Computed values

AlN, hafnium–nitrogen complex (Hf_Al–N_i), charge +1, spin 1/2, about C1 symmetry, nucleus: Al with 4 N at 1.80 to 1.86 Å, 1.8 Å from the atom with the most spin by HSE06 (remark: the isotropic part lacks core polarization) => principal ²⁷Al hyperfine coupling of smallest magnitude -2.91 MHz, aluminum-27 A-tensor principal value ranked second by magnitude -8.67 MHz, principal ²⁷Al hyperfine coupling of largest magnitude -9.29 MHz
corundum (Al2O3), carbon–hafnium complex (C_Al–Hf_Al), charge +1, spin 1/2, about C3 symmetry, nucleus: Al with 6 O at 1.84 to 1.96 Å, 2.95 Å from the atom with the most spin, mean of 3 alike by HSE06 (remark: this charge is never the stable one; the isotropic part lacks core polarization) => principal ²⁷Al hyperfine coupling of smallest magnitude 4.40 MHz, aluminum-27 A-tensor principal value ranked second by magnitude 4.82 MHz, principal ²⁷Al hyperfine coupling of largest magnitude 7.44 MHz